ordered GaAs0.2Sb0.8 in Imm2, (1 0 0) surface plane, 8.7 Å film by DFT-PBE -> EA 3.99 eV
PbGeS3 in P21/c, sheet, 2 layers by DFT (LDA) -> IP 5.88 eV
nickel copper silicide (NiCuSi) in F-43m, (1 1 0) surface plane, 9.5 Å film by DFT-PBEsol -> mean NN distance 2.293 Å, film thickness (nucleus to nucleus) 7.865 Å, closest atom–atom distance 2.264 Å
TiPt2PdSi4 in Pm by DFT-PBE -> DOS near EF (about ±0.4 eV) 0.498 states/eV per atom
wulfenite (lead molybdate) in I4_1/a, (0 0 1) surface plane, 6.0 Å film by B3LYP -> EA 3.47 eV
Bi2Sb4Te9 in Cm, sheet, 1 layer by r2SCAN+D3(BJ) -> energy of cleavage 0.31 J m-2
cobalt nickel silicide (Co2NiSi6) in Immm by DFT-PBEsol -> volume 12.6 Å³/atom
ordered Mg0.5Zn0.5O, thin (001)-oriented layer, about 9 Å thick ({100} on the underlying cubic axes), with Ca for the outermost Zn by DFT-PBE -> mean NN distance 2.103 Å, vertical distance between the top and bottom atoms 7.353 Å, distance from a substituted site to the nearest host atom in the film 2.162 Å